According to PBEsol ΔSCF on r2SCAN+rVV10 geometries, a Cl atom (bonded to 2 Ru and Al of the surface) of reacted SiMe3Cl (split into C2H6Si (on Ru), CH3 (on Ru) and Cl (on Al and Ru)) on bare, unpassivated (110) RuAl (surface coverage 1.00 nm⁻²) (remark: not checked against measurements; other products may be lower) has a core-level Cl 2p3/2 binding-energy shift (relative to Cl bonded to Si in gaseous SiMe3Cl, after adding the adsorbate-free surface's work function) of -1.57 eV.
At the r2SCAN meta-GGA level, an O atom (bonded to 1 In and 3 Zn; 2.96 Å from the defect) at interstitial H (charge -1; as a hydroxyl; nearest metals Zn at 2.4 Å, In at 2.5 Å, Zn at 2.5 Å, Zn at 2.9 Å and Ga at 3.1 Å) in reduced-density amorphous InGaZnO4 (ρ = 4.75 g cm⁻³) (remark: such values missed their lab check; a learned potential made the glass; metals trap two of the electrons, and in HSE06 such forms are almost never as stable as charge +1) shows a C_Q(¹⁷O) of -1.50 MHz and an EFG asymmetry parameter η of 0.25.
According to PBEsol on HSE06 geometries, N(Si)–Vac(Si) in Si (charge 0, spin 1/2, about Cs symmetry, nucleus: Si with 4 Si at 2.36 Å, 5.92 Å from the atom with the most spin, mean of 2 alike) has a Voronoi spin population of the atom of 0.017 electrons.
At the PBE0-D3(BJ)//ωB97X-D3(BJ) level, the gas-phase dissociative ionization e⁻ + CuF(OH) → Cu(OH)⁺ + F + 2 e⁻ (remark: not checked against measurements) shows a minimum energy thermochemically required for the reaction at 0 K of 13.08 eV.
According to r2SCAN-D4/SMD//B3LYP-D4 with no outer waters, the reaction [Sb(OH)3] + C6H8O7 ⇌ [Sb(C6H6O7)(OH)] + 2 H2O in aqueous solution (ligand, in any protonation state: citrate) (remark: not checked against measurements, and ωB97M-V/SMD's mean absolute error on binding constants is 8.1 log units) has a log_10 K (25 °C) of 3.9.
At the r2SCAN+rVV10//rev-vdW-DF2 level, the reaction cyclo[C(CH3)N(CH3)SiN(CH3)]* → SiN(C(CH3)(NCH3))(CH3)* on Ir(111) (remark: not checked against measurements) shows a ΔEr (each adsorbed species calculated separately) of -0.17 eV.
At the r2SCAN+rVV10 level, the reaction EtSH → SEt* + H* (by S-H scission; EtSH = ethanethiol) on bare Ru(0001) surface (1.01 nm² supercell) shows a partial charge of the reacting S atom at the transition state from Bader analysis of -0.15 e and a partial charge of the reacting H atom at the transition state from Bader analysis of -0.03 e.
According to r2SCAN meta-GGA, Ag at the Σ19 (331)[1-10] symmetric tilt grain boundary in fcc Cu (substituting for Cu on the boundary plane, one solute atom per 1.11 nm²) (remark: this method missed its lab check) has a solute binding energy relative to a substitutional site in bulk Cu, negative if bound of -0.34 eV.
According to DFT (PBEsol), gallium- and tantalum-codoped Hf0.5Zr0.5O2, space group Pbcn (No. 60), cation-site fractions 12.5% Ga and 12.5% Ta (cell and ions relaxed to zero stress, single Hf12Zr12Ga4Ta4O64 SQS cell) (remark: not checked against measurements) has a shortest pseudocubic lattice parameter of 4.880 angstrom, a middle pseudocubic lattice parameter of 5.134 angstrom and a longest edge of the pseudocubic cell of 5.658 angstrom.
At the rev-vdW-DF2 level, the reaction cyclo[C(CH2CH3)CH2CH2CH2CH2]* → cyclo[C(CH2CH3)CH2CH2CH2CH]* + H* on Al/Co-terminated CoAl(110) (remark: not checked against measurements) shows a ΔEr (each adsorbed species calculated separately) of -0.97 eV.
According to ωB97X-D3(BJ), the reactant-side complex (gas-phase insertion, ZrCl4 + SiCl2 → Zr(SiCl3)Cl3) (singlet state) has a distance between the Zr and Cl atoms whose bond is broken in the reaction of 2.67 angstrom, a Zr–Cl Mayer BO (bond cleaved in the reaction) of 0.42, a separation of the zirconium and silicon atoms between which the reaction forms a bond of 3.27 angstrom, a Mayer bond index of the Zr-Si bond that the reaction creates of 0.03, a separation of the silicon and chlorine atoms between which the reaction forms a bond of 2.24 angstrom and a Mayer bond index of the Si-Cl bond that the reaction creates of 0.84.
According to ωB97M-V//ωB97X-D3(BJ), gaseous SnF2 (name: tin difluoride) has an energy change of the cation on relaxation from the neutral geometry of -0.24 eV and an energy change on structural relaxation of the anion after vertical electron attachment of -0.13 eV.
According to LDA on r2SCAN+rVV10 geometries, a slab model of the tetragonal ZrO2 (100) surface (P42/nmc, free-standing, 8 cation layers) (top and bottom surfaces each with 3 NH3 added per 37 Å², Miller indices of the 3.6 × 3.6 × 5.2 Å cell) (remark: not checked against measurements; some molecules are loosely bound and turn easily; sensitive to the arrangement of H) has an absolute vacuum-level difference between the two surfaces of 0.02 eV.
At the harmonic transition-state theory on rev-vdW-DF2 level, HI(ads) → H(ads) + I(ads) on Mo(110) at 10.7 nm⁻² O precoverage (surface cell area 1.12 nm²) (remark: this method missed its lab check on clean surfaces' barriers; the layer has a lower arrangement that the search missed; any barrier to entering the layer is left out; the saddle is mainly another motion than the bond's breaking) shows a log10(sr) at 300 °C, with sr the reactive sticking coefficient without blocking by the layer of 0.0.
According to PBE0-D3(BJ)/SMD//B3LYP-D4, the aqueous cleavage of the Si-O bond of SiF3-OSi(CH3)3 (a cluster model of a silylated oxide or low-k film) by HF (microsolvated by 3 extra waters, 1 mol/L etchant, associative route) (remark: this method missed its lab check) has a ΔG of the product complex vs. separated reactants (25 °C) of 18.1 kJ/mol.
At the rev-vdW-DF2 level, the Al(acac)(CH3)2/Co(0001) adsorption complex (acac: acetylacetonate) shows a ΔE_ZPE,ads of -0.06 eV, a Bader net charge Q_ads of -0.81 e, an adsorption-induced work function shift Δφ for a surface area of 1.33 nm² per adsorbate of -0.58 eV and a highest harmonic vibrational frequency of the adsorbate of 3017 cm-1.
According to rev-vdW-DF2//r2SCAN+rVV10, the reaction N-H* + HfCp(NMe2)3 → N-Hf(C5H5)(NMe2)2* + HNMe2 (first ligand exchange) on NH2/NH-terminated β-Si3N4(0001) (6.0 NH2 nm⁻², 6.0 NH nm⁻²) (1.50 nm² surface cell) (remark: r2SCAN+rVV10 missed its lab check on barriers) has an activation barrier relative to the adsorbed state of 1.25 eV, an apparent activation energy (TS relative to the separated reactants) of 0.50 eV and an Ea,rev (from adsorbed products) of 0.24 eV.
At the optB88-vdW//rev-vdW-DF2 level, the reaction Ta((CH3)3CN)(NH2)* → Ta((CH3)3CN)* + NH2* on N-terminated ε-TaN(10-11) (remark: this method puts whole depositions too far uphill) shows a ΔEr (each adsorbed species calculated separately) of 0.18 eV.
According to unimolecular rate theory on r2SCAN-D4//PBE0-D3(BJ), gaseous SiCl2(CH3)2 (10 Pa in N2 carrier gas at 100 Pa) (remark: the same calculation in ωB97M-V missed its lab check on main-group rates; faster routes may be missing) has a log₁₀ of the overall single-step unimolecular decomposition rate (s⁻¹) at 100 °C of -29.2, a log₁₀ of the overall single-step unimolecular decomposition rate (s⁻¹) at 200 °C of -20.0, a log₁₀ of the overall single-step unimolecular decomposition rate (s⁻¹) at 300 °C of -13.7, a log₁₀ of the overall single-step unimolecular decomposition rate (s⁻¹) at 400 °C of -9.0 and a decomposition temperature at a total one-step unimolecular rate of 0.01 s⁻¹ of 630 °C.
At the DFT (PBEsol) level, the band of the bend of GeH bonded to three Ge (6 modes per cell) at the reacting site before the step O-H* + HfCl4 → O-HfCl3* + HCl on Ge(100)-(2×1), with one OH and one H on each dimer, and every OH on the same side of the row (1.3 nm² cell) (remark: not checked against measurements) shows an out-of-plane IR intensity per cell of 1.5 km/mol.
At the r2SCAN meta-GGA level, F at the Σ9 (114)[1-10] symmetric tilt grain boundary in fcc Rh (substituting for Rh 1.1 Å from the boundary plane, one solute atom per 1.23 nm²) (remark: this method missed its lab check) shows a solute binding energy relative to a substitutional site in bulk Rh, negative if bound of -0.67 eV.
According to RPBE + dilute-defect thermodynamics, Ni3Si [Pm-3m] (0.2 at% Si above stoichiometry) (remark: the same calculation in r2SCAN missed its lab check on diffusion in compounds; uses lower magnetic states in which it wasn't relaxed) has a total effective activation energy Q for diffusion by Si_i at 300 °C, sum of interstitial formation and migration terms of 3.08 eV.
According to DFT-LDA, Y,Nb co-doped antipolar orthorhombic Pbca HfO2 with 12.5% Y and 12.5% Nb on the cation sites (cell and ions relaxed to zero stress, single Hf24Y4Nb4O64 SQS cell) (remark: not checked against measurements) has a shortest pseudocubic lattice parameter of 4.969 angstrom, a middle pseudocubic lattice parameter of 5.024 angstrom and a longest edge of the pseudocubic cell of 5.188 angstrom.
According to transition-state theory on ωB97M-V//r2SCAN+rVV10, GeCl4 adsorbed on amorphous Si2N2O (1.7 NH2/nm², 3.4 OH/nm², 3.4 NH/nm²) (1.18 nm² supercell) (remark: not checked against measurements; includes a surface proton's move; one patch of a glass that a learned potential made; the slab has a lower form) has an Arrhenius Ea for molecular desorption at 250 °C of 0.55 eV, a log10(k_des/s⁻¹) for molecular desorption at 150 °C of 11.0, a log10(k_des/s⁻¹) for molecular desorption at 250 °C of 12.3 and a log10(k_des/s⁻¹) for molecular desorption at 350 °C of 13.1.